Calculated properties

Calculations on the reaction O-H* + Ru(tmm)(CO)3 → O-Ru(CO)3(tmm·H)* (Ru(tmm)(CO)3 = tricarbonyl(trimethylenemethane)ruthenium) at a full inhibitor layer of butanal (bound by butanal + H* → C4H9O*; 3.0 per nm²), less one molecule per cell, on hydroxylated monoclinic ZrO2(-111), with 4.5 bridging OH per nm² (1.33 nm² cell, gas at 10 Pa) with transition-state theory on HSE06-D3(BJ)//r2SCAN+rVV10 (remark: not checked against measurements; from a constrained structure, not a true saddle; the true top may be higher; with estimated vibrations) yield an Arrhenius activation energy Ea with the adsorbed state as initial state, T = 250 °C of 1.20 eV, a log k (base 10, k in s⁻¹) for the surface reaction from the adsorbed state at 250 °C of 2.4, a log10 of the reverse rate constant in s⁻¹ at 250 °C of 6.1 and a log₁₀ of the forward reaction rate per surface site (s⁻¹) at 250 °C, back reaction ignored of -2.2.
Calculations on the reaction O-H* + Hf(NMe2)4 → O-Hf(NMe2)3* + HNMe2 (Hf(NMe2)4 = tetrakis(dimethylamido)hafnium) at a full inhibitor layer of trimethoxy(phenyl)silane (bound by SiPh(OMe)3 + H* → SiC8H11O2* + CH4O; 2.1 per nm²), less one molecule per cell, on amorphous SiO2 with 4.1 OH per nm² (1.45 nm² cell) with optB88-vdW//r2SCAN+rVV10 (remark: not checked against measurements; a higher saddle may lie on the way; an unconfirmed saddle; one patch of a glass that a learned potential made; the reference layer relaxed to a lower form; the slab has a lower form) yield a TS energy relative to separated reactants of -1.17 eV and an activation barrier relative to the adsorbed state of 0.19 eV.
With rev-vdW-DF2, we obtain for the reaction TaCl5* + SiH3* → TaCl4* + SiH3Cl* on the Si-terminated TaSi2(10-12) surface (remark: this method missed its lab check; the barrier may be far too high, as the path may not begin at the reactant's lowest pose; further bonds break past the saddle) an Ea relative to separately adsorbed reactants of 1.01 eV.
With transition-state theory on rev-vdW-DF2//r2SCAN+rVV10, we obtain for the reaction MoOCl4 → MoCl4* + O* at a full inhibitor layer of aniline (bound by aniline → C6H6N* + ½ H2; 2.6 per nm²) on bare Mo(110) (1.54 nm² cell, gas at 10 Pa) (remark: not checked against measurements; each molecule is taken to wait as the bound ion; from a constrained structure, not a true saddle; the adsorbed precursor is ionized, so this holds only at about one per cell; with estimated vibrations) an Arrhenius activation energy Ea with the adsorbed state as initial state, T = 400 °C of 1.71 eV, a log k (base 10, k in s⁻¹) for the surface reaction from the adsorbed state at 400 °C of -0.6 and a log₁₀ of the forward reaction rate per surface site (s⁻¹) at 400 °C, back reaction ignored of -0.6.
Calculations on SiCl* + H* → HCl* + Si* on the Si-terminated IrSi(011) surface (b < a < c) with harmonic transition-state theory on r2SCAN+rVV10//rev-vdW-DF2 (remark: the same calculation in rev-vdW-DF2 missed its lab check on barriers) yield a 200 °C forward rate constant per site at unit coverages, log10(k/s⁻¹) of -5.0, a 300 °C forward rate constant per site at unit coverages, log10(k/s⁻¹) of -1.8, a 400 °C forward rate constant per site at unit coverages, log10(k/s⁻¹) of 0.5 and a 300 °C reverse rate constant per site at unit coverages, log10(k/s⁻¹) of 9.6.
With transition-state theory on rev-vdW-DF2//r2SCAN+rVV10, we obtain for the reaction Mo(MeCp)(CO)2(NO) → Mo(MeCp)(CO)(NO)* + CO (Mo(MeCp)(CO)2(NO) = dicarbonyl(methylcyclopentadienyl)(nitrosyl)molybdenum) at a full inhibitor layer of aniline (bound by aniline + OH* → C6H6N* + H2O; 4.5 per nm²) on amorphous Al2O3 with 7.2 OH per nm² (1.11 nm² cell, gas at 10 Pa) (remark: not checked against measurements; a structure isn't fully relaxed; a surface atom is drawn up, over an unknown barrier; from a constrained structure, not a true saddle; one patch of a glass that a learned potential made; the slab has a lower form; with estimated vibrations) a log k (base 10, k in s⁻¹) for the surface reaction from the adsorbed state at 250 °C of -50.5.
With PBEsol on r2SCAN geometries, we obtain for the model's 6 Hf atoms bonded to five O and one Ru in the amorphous HfO2 in a stack of amorphous HfO2 MIM capacitor with Ru(0001) electrodes (remark: atoms' shifts narrowly missed their lab check; one small model of the interface; the stack has a lower, rebuilt form; the shift's zero is unsure by a few tenths of an eV; the frozen core made Hf's shifts 21% too large in test molecules) an average Hf 4f binding energy shift without final-state screening, with zero at the mean line in amorphous HfO2 at a distance of 3 to 5.5 Å from the metal of -0.08 eV, a lowest Hf 4f binding energy shift in the initial-state approximation, relative to the average binding energy in amorphous HfO2 at 3–5.5 Å from the metal of -0.40 eV and a maximum Hf 4f initial-state CLS with respect to the average line position 3–5.5 Å from the metal in a-HfO2 of 0.28 eV.
Calculations on an Au dopant on a C site (Au_{C}) in 4H-SiC (polytype 4H, h site of the C sublattice, defect charge +3) with DFT-r2SCAN yield a gold–silicon distance for the 3 closest silicon neighbors of 2.30 Å, an Au–Si bond-stretching force constant (3 nearest Si neighbours) of 11.4 eV/Å², a 4th shortest Au–Si interatomic distance of 2.32 Å and an Au–Si stretching force constant for the 4th nearest Si atom of 10.6 eV/Å².
Calculations on the reaction Ti(NMe2)4 → Ti(NMe2)3* + NMe2* (Ti(NMe2)4 = tetrakis(dimethylamido)titanium) at a full inhibitor layer of acetylacetone (enol) (bound by Hacac → C5H7O2* + ½ H2; 2.5 per nm²) on bare Ru(0001) (1.57 nm² cell) with rev-vdW-DF2//r2SCAN+rVV10 (remark: not checked against measurements; from a constrained structure, not a true saddle; the inhibitors move aside, over an unknown barrier) yield a TS energy relative to separated reactants of 1.69 eV, an activation barrier relative to the adsorbed state of 2.48 eV and an inhibitor-induced shift in transition-state energy (inhibited minus uninhibited surface, each at its best site) of 4.00 eV.
With r2SCAN+rVV10 on rescaled rev-vdW-DF2 geometries, we obtain for the Al_Si defect 0.6 Å beneath the Ni-terminated (100) surface of δ-Ni2Si (indexed with b < a < c) (remark: the same calculation in rev-vdW-DF2 missed its lab check on pure metals) a segregation energy E_seg with respect to the same type of site at a depth of 3.5 Å (negative if this site is favoured) of 0.29 eV.
Calculations on SiMe3Cl adsorbed on bare β-Ga2O3(010) (undissociated, 0.73 molecules/nm²) with r2SCAN+rVV10 (remark: not checked against measurements; the surface is metastable, as it has a lower form; at best metastable, as a reacted form is lower in r2SCAN+rVV10) yield an adsorption energy (negative if bound) of -1.16 eV.
With RPBE on r2SCAN+rVV10 geometries, we obtain for single-atom Mg on a free-standing graphene monolayer with a C divacancy (remark: not checked against measurements; leaving the opening costs more) a ΔE‡ for passage through the sheet from the most stable site of 0.32 eV.